Calculated properties

Cd<sub>3</sub>MgS<sub>4</sub> (No. 156) by DFT (LDA) → min. optical phonon freq. at Γ (imag. as negative) 35.14 cm-1
NbTaHfC<sub>3</sub> (No. 107) by hybrid DFT (HSE06) → volume per atom 11.5 Å3/atom
ZrW5N6 (P-3m1) by DFT (r2SCAN) → DOS near E<sub>F</sub> (about ±0.4 eV) 0.527 states/eV per atom
LaNiGa3 (I-4m2) by DFT (PBEsol) → ΔE<sub>f</sub> -0.57 eV/atom